First-principles data

formula  system  functional  remark  film energy relative to the polar orthorhombic phase (Pca2_1) film [meV per formula unit]
non-polar Pbcn phase of HfO2 with 3.12% of the cations replaced by Ba and 1.56% of the O sites vacant for charge compensation  +3% biaxial strain relative to the polar phase's (111) plane, lowest-energy orientation for this phase, one Hf31BaO63 SQS cell  DFT (PBEsol)  not checked against measurements  26.6